Calculated properties

At the rev-vdW-DF2 level, the transfer of one hydrogen atom from adsorbed Mo(NH3)(CO)4 to the Mo/N-terminated β-Mo2N(001) surface to leave adsorbed Mo(NH2)(CO)4 (remark: this method missed its lab check) shows a reaction barrier measured from the adsorbed reactant of 1.12 eV.

At the optB88-vdW//rev-vdW-DF2 level, HCHO* → HCO* + H* on Al/Cu-terminated θ-CuAl2(101) (remark: the same calculation in rev-vdW-DF2 missed its lab check) shows a reaction barrier measured from the adsorbed reactant of 1.13 eV and a TS energy vs. gas-phase reactant of -0.55 eV.

According to optB88-vdW//rev-vdW-DF2, CHNH(ads) → CH(ads) + NH(ads) on η2-phase CuAl(001), Al/Cu-terminated, Miller indices referred to axes b < c < a (remark: the same calculation in rev-vdW-DF2 missed its lab check) has a reaction barrier measured from the adsorbed reactant of 1.51 eV.

At the rev-vdW-DF2 level, the bond-breaking step that turns adsorbed CH3C(CH3)CH3 into adsorbed CH3C(CH2)CH3 plus hydrogen adatom on Hf/N-terminated HfN(100) (remark: this method missed its lab check) shows a reaction barrier measured from the adsorbed reactant of 1.36 eV.

At the optB88-vdW//rev-vdW-DF2 level, the SiH4* → SiH3* + H* step on PtSi(011) with Si termination, axes b < a < c, and 17.7 Pt per nm² preadsorbed (surface cell area 1.58 nm²) (remark: the same calculation in rev-vdW-DF2 missed its lab check on clean surfaces' barriers; an adsorbed state may be short-lived; it may split as it lands; the saddle has no imaginary mode on a rigid slab) shows a reaction barrier measured from the adsorbed reactant of 0.11 eV.

According to RPBE//rev-vdW-DF2, the loss of one H atom from adsorbed CF3CHO to the Rh(100) surface, leaving CF3CO* and H* has a reaction barrier measured from the adsorbed reactant of 0.13 eV and a TS energy vs. gas-phase reactant of -0.28 eV.

At the rev-vdW-DF2 level, SiH2N(CH3)2(a) → N(CH3)2(a) + SiH2(a), Ti5Si3(0001), Si/Ti termination (remark: this method missed its lab check; the program warned about an electronic state) shows a reaction barrier measured from the adsorbed reactant of 1.19 eV.

According to optB88-vdW//rev-vdW-DF2, the reaction Ti(CH3)Cl3* → Ti(CH2)Cl3* + H* on Si-terminated C54-TiSi2(111) precovered with 5.9 I per nm² (1.36 nm² cell) (remark: the same calculation in rev-vdW-DF2 missed its lab check on clean surfaces' barriers; an adsorbed state may be short-lived; the layer has a lower arrangement that the search missed; the surface itself rearranges) has a reaction barrier measured from the adsorbed reactant of 1.94 eV.